Calculated properties

3C-SiC, substitutional Cu impurity at the Si site (Cu_Si), 3C polytype, charge -1, spin 1, about C3v symmetry, nucleus: Si with 4 C at 1.82 to 1.90 Å, 3.03 Å from the atom with the most spin, mean of 3 alike
functional: r²SCAN on HSE06 geometries
net spin on the atom (in its Voronoi cell): 0.008 electrons

α-GaN, substitutional As impurity at the N site paired with a substitutional B impurity at the Ga site (As_N–B_Ga), charge +1, spin 1/2, about Cs symmetry, nucleus: Ga with 3 N at 1.92 to 1.93 Å and 1 As at 2.31 Å, 2.31 Å from the atom with the most spin, mean of 2 alike
functional: HSE06
quadrupole coupling eQVzz/h of ⁶⁹Ga: 13.6 MHz
field-gradient asymmetry η: 0.35
net spin on the atom (in its Voronoi cell): 0.014 electrons
net s spin on the atom (in its PAW sphere): -0.002 electrons
net p spin on the atom (in its PAW sphere): 0.004 electrons
net d spin on the atom (in its PAW sphere): 0.005 electrons

(B, H) co-doped anatase TiO2 (1 B_Ti + 1 H_i in 16 f.u.), most stable configuration found, fully relaxed cell, P1 symmetry, ideal anatase axes with a ≤ b
functional: PBEsol
remark: the same calculation in PBEsol on the r2SCAN+rVV10 structure missed its lab check
optical permittivity along a: 6.59
optical permittivity along b: 6.44
optical permittivity along c: 5.95

ordered Ga0.75Al0.25P [P-43m], substitutional Ir impurity at the Al site (Ir_Al), ordered alloy
functional: r²SCAN with HSE06 band edges
remark: a lower state may be missing
zero phonon line (electron capture at charge +1): 1.16 eV
relaxation energy (electron capture at charge +1): 0.24 eV
mean phonon energy (electron capture at charge +1): 27 meV
lower bound on the Huang Rhys factor (electron capture at charge +1): 8.7
classical barrier to nonradiative capture (electron capture at charge +1): 0.90 eV
emission width at 300 K (electron capture at charge +1): 0.27 eV

CHCCCHCCO* dissociation into CHCCCHC* and CO* on Ir(100)
functional: r²SCAN+rVV10//rev-vdW-DF2
remark: the same calculation in rev-vdW-DF2 missed its lab check
activation barrier from the adsorbed reactant: 0.55 eV

a regular Si-Si bond with added N near the interface of SiO2 on Si(001) (model 3), 1.6 Å into the Si from interface 1
functional: HISS
remark: one site in one model; its rebonding leaves an atom further out short of a bond; not checked against measurements
binding energy (positive if bound) relative to a free N atom (charge 0 before and after): 5.58 eV
binding energy (positive if bound) relative to a free N atom (Fermi level at the CBM of Si): 6.00 eV

Al(N(CH3)2)Cp adsorbed on Al/Cu-terminated θ-CuAl2(101)
functional: rev-vdW-DF2
shortest bond from adsorbate Al to surface Cu: 2.32 Å
shortest bond from adsorbate Al to surface Al: 2.88 Å
shortest bond from adsorbate N to surface Al: 2.00 Å
Al-N bond length within the adsorbate: 2.00 Å
longest C-N bond length within the adsorbate: 1.49 Å
longest C-C bond length within the adsorbate: 1.46 Å

fcc Cu Σ17(410)[001] STGB with a solute Ru atom, area per solute atom of 0.79 nm²
functional: PBEsol
remark: only its sign in r2SCAN was checked against measurements
Rice-Wang change in the work of separation per solute atom (negative if embrittling) (solute left where the cleavage finds it): 0.98 eV

aminated m-HfO2(001) with 3.8 bridging NH2/nm² and 3.8 bridging OH/nm², O atom (in C6O6W; bonded to C; 4.7 Å above the adsorbate-free surface's top heavy atom) of reacted W(CO)6 (turned into C6H2NO6W (with NH2 from the slab, on Hf)), surface coverage 0.95 nm⁻²
functional: r²SCAN on r²SCAN+rVV10 geometries
remark: the surface is metastable, as it has a lower form; other products may be lower
Bader charge of O (ground state): -1.16 e
Bader charge of O (with the core hole, counting its charge): -0.69 e
adsorbate's gain of Bader electrons with the core hole (which overstates the charge transfer): 0.15

dissociation of adsorbed SiH3CH3 into adsorbed SiH2CH3 and adsorbed H on the Si-terminated (011) surface of PtSi (b < a < c setting) precovered with 6.3 Cl per nm², slab area 1.58 × 10⁻¹⁴ cm² per cell
functional: RPBE//rev-vdW-DF2
remark: the surface itself rearranges; the reactant is unbound in this method, so this means little
activation barrier from the adsorbed reactant: 1.20 eV

gas-phase dissociative ionization e⁻ + SnMe3Et → SnMe3⁺ + C2H5 + 2 e⁻
functional: CCSD(T)//ωB97X-D3(BJ)
remark: not checked against measurements
thermochemical threshold energy at 0 K: 9.21 eV

Si3Ge in the P-4m2 structure with 2.08% substitution of Si by Zn (7.5×10²⁰ cm⁻³), ordered alloy, periodic neutral dopants, site beside 2 Si and 2 Ge, undoped r2SCAN lattice, site symmetry mm2, no SOC
functional: r2SCAN
remark: the same calculation in HSE06 missed its lab check; another form is close in energy, and other methods may prefer it
optical effective mass along c (undoped host with as many holes in rigid bands): 0.374 m_e
optical effective mass perpendicular to c (undoped host with as many holes in rigid bands): 0.373 m_e

wurtzite AlN [P63mc], Mn on Al's site, net spin 4 μB at charge 0 and 5 μB at charge -1
functional: r²SCAN + one-dimensional multiphonon theory with HSE06 coupling
remark: from an extrapolated curve; other routes probably dominate; such values missed their lab check badly, and real capture can be far faster
direct multiphonon capture cross-section at 300 K (hole capture at charge -1): 1.3e-17 cm²

β-Ga2O3, substitutional Be impurity at the Ga site paired with a substitutional Fe impurity at the Ga site (Be_Ga–Fe_Ga), charge -1, spin 5/2, on the Ga site with 4 O at a mean 1.84 Å and the Ga site with 6 O at a mean 2.00 Å, about C1 symmetry, nucleus: O with 1 Be at 1.69 Å, 1 Fe at 1.91 Å and 1 Ga at 1.93 Å, 1.91 Å from the atom with the most spin
functional: r²SCAN on HSE06 geometries
quadrupole coupling eQVzz/h of ¹⁷O: 3.07 MHz
net spin on the atom (in its Voronoi cell): 0.225 electrons

reactant complex of the gas-phase ligand exchange Mo(CH2CHCH2)Cp(CO)2 + AlH(CH3)2 → MoHCp(CO)2 + Al(CH2CHCH2)(CH3)2, multiplicity = 1
functional: ωB97M-V//ωB97X-D3(BJ)
remark: not checked against measurements
enthalpy at 298 K relative to the separated reactants: -49.1 kJ/mol

otherwise H-covered Ge(001)-2×1, reaction F* + H* → HF(g) (recombinative desorption) at neighbouring atoms of two dimers in one row (Ge-F and Sn-H), 2.56 nm² cell
functional: transition-state theory on HSE06-D3(BJ)//r²SCAN+rVV10 with a ωB97M-V cluster correction
remark: r2SCAN+rVV10 missed its lab check on barriers
log10 of the rate constant of crossing the barrier in s⁻¹ (300 °C): -2.8
log10 of the rate constant of crossing the barrier in s⁻¹ (400 °C): -0.4
log10 of the rate constant of crossing the barrier in s⁻¹ (500 °C): 1.3

gas-phase dissociative electron attachment e⁻ + PCl2(NEt2) → PCl(NEt2)⁻ + Cl
functional: CCSD(T)//ωB97X-D3(BJ)
remark: not checked against measurements
thermochemical threshold energy at 0 K: 2.18 eV

bond-breaking step that turns adsorbed Hf(CH3) into adsorbed Hf(CH2) plus hydrogen adatom on Hf/N-terminated HfN(100)
functional: harmonic transition-state theory on r²SCAN+rVV10//rev-vdW-DF2
remark: the same calculation in rev-vdW-DF2 missed its lab check on barriers; the barrier may be too low, as DFT didn't follow the whole path
log10 of the forward rate constant in s⁻¹ (200 °C): 7.4
log10 of the forward rate constant in s⁻¹ (300 °C): 8.3
log10 of the forward rate constant in s⁻¹ (400 °C): 8.9
log10 of the backward rate constant in s⁻¹ (300 °C, per site at unit coverages): 4.9

Zr(C2H5)Br3* → ZrBr3* + C2H5* on D0₂₃ ZrAl3(110) (Al-terminated)
functional: r²SCAN+rVV10//rev-vdW-DF2
remark: this method puts whole depositions too far uphill
reaction energy (each species adsorbed separately): 0.50 eV

ordered Mg0.5Zn0.5O [Pmc2_1], substitutional Mn impurity at the Mg site (Mn_Mg), ordered alloy
functional: HSE06
remark: this method missed its lab check on levels
zero phonon line (electron capture at charge +1): 2.20 eV
relaxation energy (electron capture at charge +1): 1.35 eV
mean phonon energy (electron capture at charge +1): 73 meV
lower bound on the Huang Rhys factor (electron capture at charge +1): 18.5
classical barrier to nonradiative capture (electron capture at charge +1): 0.13 eV
emission peak if radiative (electron capture at charge +1): 0.85 eV

a 3-atom Re cluster on bare β-Si3N4(0001), lowest form found, unreacted with the surface
functional: rev-vdW-DF2
remark: the same calculation in r2SCAN+rVV10 missed its lab check; the surface is metastable, as it has a lower form
binding energy per atom against isolated adatoms (positive if bound): 1.01 eV
energy per atom relative to the bulk metal: 1.39 eV
binding energy per atom against free atoms (positive if bound): 6.69 eV

homogeneous gas-phase protolytic reaction between Pt(CH3O)F5 and CH3OH producing Pt(CH3O)2F4 and HF
functional: PBE0-D3(BJ) on a saddle from the learned potential OrbMol-v2
remark: not checked against measurements; DFT didn't confirm this saddle; a species has a lower, rearranged form; strong spin-orbit coupling is left out
transition-state electronic energy relative to the separated reactants (triplet path, step 1 of 2): 11.6 kJ/mol

clean CoSi2(111) with the surface stacking sequence Si/Co/Si, surface Co atom (bonded to 7 Si, and to Nb of the adsorbate; 0.6 Å below the adsorbate-free surface's top heavy atom; one of 3 alike) beside reacted NbCl5 (split into Cl3Nb (on Co and Si) and 2 × Cl (on Si)), surface coverage 0.91 nm⁻²
functional: RPBE ΔSCF on r²SCAN+rVV10 geometries
remark: its lab check passed, but had no case like this; other products may be lower
core-level Co 2p3/2 binding-energy shift (relative to the substrate's own line): -0.16 eV

Pca2_1 ZrO2 (111) slab in vacuum (5 cation layers), polar along c, each face carrying 4 H2O per 46 Å² surface cell
functional: r²SCAN+rVV10
remark: not checked against measurements; some molecules are loosely bound and turn easily; sensitive to the arrangement of H; the k-mesh can miss a band edge
electron affinity (from the bulk band edge, polarization's negative face): 2.04 eV

gas-phase dissociative ionization e⁻ + WO2(NEt2)2 → WO2(NEt2)⁺ (rearranged) + NEt2 + 2 e⁻
functional: r²SCAN-D4//ωB97X-D3(BJ)
remark: not checked against measurements
thermochemical threshold energy at 0 K: 11.49 eV

amorphous In-Ga-Zn oxide (In:Ga:Zn = 2:1:3), O atom (bonded to 1 Ga and 2 Zn; 2.59 Å from the defect) at interstitial H (charge -1; as a hydroxyl; nearest metals In at 2.5 Å, In at 2.5 Å, Zn at 2.9 Å, In at 2.9 Å and Zn at 3.0 Å)
functional: HSE06 on r²SCAN geometries
remark: such values missed their lab check; a learned potential made the glass; metals trap two of the electrons, and in HSE06 such forms are almost never as stable as charge +1; includes a lasting rearrangement of the glass
quadrupole coupling C_Q of ¹⁷O: 4.28 MHz

non-crystalline In-Zn oxide of metal composition In:Zn = 1:1, O atom (bonded to 1 In and 3 Zn; 3.13 Å from the defect) at an O vacancy with one H 2.3 Å away (charge -1; as H on metal; the missing O was bonded to 1 In and 3 Zn; the metals nearest to the vacant site are In at 1.9 Å, Zn at 2.0 Å, Zn at 2.2 Å, Zn at 2.2 Å and In at 3.0 Å)
functional: r2SCAN
remark: such values missed their lab check; a learned potential made the glass; it may ionize in a larger cell; metals trap two of the electrons, and in HSE06 such forms are almost never as stable as charge +1
quadrupole coupling C_Q of ¹⁷O: -1.63 MHz
field-gradient asymmetry η: 0.57

ordered ZnSe0.25S0.75 [P-43m], substitutional N impurity at the S site (N_S), ordered alloy
functional: HSE06
distance from the N atom to its nearest neighbour, Se (charge +1): 1.99 Å
displacement of the N atom from the lattice site (charge +1): 1.10 Å
distance from the N atom to its nearest neighbour, Zn (charge -1): 1.96 Å
displacement of the N atom from the lattice site (charge -1): 0.00 Å

Aurivillius-phase SrBi2Ta2O9 [Cmc2_1], substitutional Ba impurity at the Bi site (Ba_Bi)
functional: r2SCAN
remark: this charge state isn't settled
Bader charge of the Ba atom (defect charge +3): 1.63 e
Bader charge of the Ba atom (defect charge -1): 1.62 e

BiSbTe3 [P2/m], interstitial Si, an ordered alloy
functional: r²SCAN+rVV10 with HSE06 band edges + a hydrogenic model with r²SCAN's band mass
remark: an unsure finite-size correction; a lower state may be missing; spin-orbit coupling matters here, and is left out; not converged with the cell's size; this method missed its lab check
transition level above valence band (+2/+1): 0.60 eV
transition level below conduction band (+2/+1): 0.00 eV
transition level above valence band (+1/0): 0.60 eV
transition level below conduction band (+1/0): 0.00 eV

Si30B8O72 model of borosilicate glass with four B for every 15 Si, reaction B-O + H2 → B-H + H-O of one molecule with one B-O bond, scission of one 1.38 Å bond chosen for its low-energy product, with 3 O around the attacked boron and 2 B subtending 130° at the leaving oxygen
functional: r²SCAN+rVV10
remark: barely checked against measurements; the glass is a bond-switching model; probably about 0.2 eV too low, to judge by coupled cluster on molecules
transition-state energy (relative to the free gas and the empty glass): 1.89 eV
activation barrier (from the molecule's lowest state beside the bond): 1.98 eV

InGaZnO4, primary knock-on oxygen atom, layered, Ga/Zn-ordered structure, axes b < a < c, bonded to 3 In and 1 Zn, 182-atom cell at 0 K, kicked along [0.04 1 0.49], 31° from pointing at a bonded neighbour, on a line that passes 1.1 Å from the O atom 2.6 Å ahead, one trajectory after a recoil of 20.6 eV
functional: RPBE on r²SCAN geometries
remark: not checked against measurements; may be off, as a trajectory didn't conserve energy well
potential energy over the perfect crystal's (at the trajectory's highest frame): 15.62 eV